Calculated properties

We ran r2SCAN+SOC on Rb$_{2}$VAs$_{2}$ (space group Ibam) and found that its arsenic orbital moment m$_{orb}$ for S ∥ c is 0.009 μB, its orbital magnetic moment of vanadium with spins along [140] is -0.015 μB and its orbital magnetic moment of arsenic with spins along [140] is 0.007 μB.
We ran DFT-r2SCAN on LiIO3 (space group P63) and found that its one-dimensional rms displacement of Li atoms at 298 K is 0.132 Å, its one-dimensional rms displacement of I atoms at 298 K is 0.088 Å and its one-dimensional rms displacement of O atoms at 298 K is 0.116 Å.
We ran DFT-r2SCAN on Mg$_{2}$Ir$_{5}$BeB$_{2}$ (space group P4/mbm) and found that its asymmetry parameter η of the B EFG tensor is 0.18.
We ran r2SCAN+SOC on FeCoGeSi (space group P21) and found that its m$_{orb}$(Fe) for M ∥ [0.44 0 1] is 0.025 μB, its m$_{orb}$(Co) for M ∥ [0.44 0 1] is 0.008 μB, its m$_{orb}$(Fe) for M ∥ [1 0 −0.43] is 0.021 μB and its m$_{orb}$(Co) for M ∥ [1 0 −0.43] is 0.005 μB.